rev-vdW-DF2 gives Sr2Te5Cl2 (space group Cmcm) a density of 5.32 g/cm³, an energy above competing phases of 77 meV/atom and a states at Fermi level of 0.26 per eV per atom.
r2SCAN+U predicts that ThTiO4 (space group I4_1/amd) has a highest vibration at Γ, without the longitudinal shift of 832 cm⁻¹, a share of the strongest infrared line in the strength of all of 46 %, a strength of the strongest infrared line of 3457 km/mol per formula unit, a strength per volume of all the infrared lines of 83.86 km/mol per Å³ and a frequency of the strongest infrared line of 642 cm⁻¹.
DD-r2SCANH with spin-orbit coupling gives bismuth vanadate (BiVO4) (space group C2) a calculated band gap of 4.66 eV.
r2SCAN+rVV10 gives ordered Rb0.5Na0.5NbSe2 (space group R3m) a formation energy of -1.18 eV per atom.
DFT-r2SCAN gives NaBa4Sc2B8O18Cl3 (space group P4_2nm) a density of 3.62 g/cm³, an energy above competing phases of 37 meV/atom and a cohesive energy of 6.33 eV/atom.
DFT-r2SCAN gives the (100) face of dizirconium carbide (Zr2C) (space group P4_2/mnm) a surface energy of 1.93 J/m².
HSE06, with r2SCAN's spin-orbit correction gives matlockite-type bismuth oxyiodide (wavelength: 430, thickness: 400, diameter: 20, bias: 0.8, gap: HSE06, bands: semilocal) a calculated band gap in the photodiode of 1.89 eV.
linear response in r2SCAN predicts that Zr5Al3 (space group P-3m1) (spin-orbit: if heavy) has an electron-phonon coupling λ of 0.54.